Computed values

[LAK ΔSCF on r²SCAN geometries] low-density amorphous InGaZnO4 (5.24 g/cm³), O atom (neighbours Ga at 1.85 Å (which has 4 O), Zn at 1.94 Å (4 O), In at 2.15 Å (4 O); 2.47 Å from the defect) at an O vacancy (charge +2; the missing O was bonded to 1 In, 1 Ga and 1 Zn; nearest metals In at 2.3 Å, Zn at 2.4 Å, Ga at 2.8 Å, In at 3.1 Å and Ga at 3.4 Å) (remark: not checked against measurements; a learned potential made the glass; without the cell's charged background, about 0.2 eV higher per unit of positive charge): ΔBE(O 1s) relative to the O mean in the defect-free film = 0.90 eV